Within optB88-vdW, NbZr3Si2Ge2 (Pm) is found to have a heat of formation of -0.63 eV/atom.
the Mn-Fe-Pt-Ni compound MnFePt₃Ni₃ (P-4m2) was studied in RPBE (remark: doubtful: it includes the strain energy of another functional's geometry), where its heat of formation equals -0.28 eV/atom.
In2Ga2N3As (P3m1) was studied in LDA (remark: doubtful: it includes the strain energy of another functional's geometry), where its heat of formation equals -0.22 eV/atom.
In₄Al₄N₅P₃ (Pm) was studied in RPBE (remark: doubtful: it includes the strain energy of another functional's geometry), where its heat of formation equals -0.33 eV/atom.